When rhombohedral NiYScSiO6 (R3) is calculated with PBEsol+SOC (remark: doubtful: it includes the strain energy of another functional's geometry), the E_mix (ref. NiY2SiO6 and NiSc2SiO6, both R-3) is 6.539 meV/atom.